Calculated properties

PBEsol (partly with r²SCAN force constants) + T-matrix and Boltzmann transport run on zinc-blende GaSb (space group F-43m), interstitial H, charge +1, no free-carrier scattering, 1e20 defects/cm³ (remark: the same calculation in r2SCAN missed its lab check on dopants that give free carriers; the defect's scattering is probably a little low; the host's gap nearly or wholly closes in this functional; rough, as an atom is too loosely held to be harmonic) finished: phonon thermal conductivity at 200 K = 25.1 W/m·K, phonon thermal conductivity at 400 K = 13.5 W/m·K, phonon thermal conductivity at 600 K = 8.99 W/m·K
rev-vdW-DF2 run on Si₃H₈(ads) → SiH₃SiH₂SiH₂(ads) + H(ads) on Si-terminated tetragonal MoSi₂(112), N(CH₃)₂-precovered at 4.0 nm⁻², 1.24 nm² cell (remark: this method missed its lab check on clean surfaces' barriers; it binds differently on the clean surface) finished: coverage-induced shift of the transition-state energy from its clean-surface value, both relative to the gas phase = 0.64 eV
r²SCAN+rVV10//rev-vdW-DF2 run on MoOCl₃(a) → MoOCl₂(a) + Cl(a) on the Mo(110) surface with a preadsorbed zinc density of 14.3 atoms/nm², 1.12 nm² cell (remark: the same calculation in rev-vdW-DF2 missed its lab check on clean surfaces' barriers) finished: transition-state energy relative to the adsorbed reactant = 0.42 eV, E_TS − E(gas-phase reactant) = -1.91 eV, coverage-induced shift of the transition-state energy from its clean-surface value, both relative to the gas phase = 3.66 eV
DFT-r2SCAN run on O₂_i molecule in a-In-Ga-Zn-O at an In:Ga:Zn atomic ratio of 1:1:2, at a site beside a void where it rests at charge 0 as a triplet O2 molecule, with O bonded to Zn at 2.38 Å, Zn at 2.41 Å, and O bonded to no metal (remark: a learned potential made the glass; not checked against measurements, and a related check on crystals missed; one site in one model) finished: (0/−2) CTL below the CBM = 0.42 eV, (0/−1) CTL below the CBM = 0.34 eV, (−1/−2) CTL below the CBM = 0.50 eV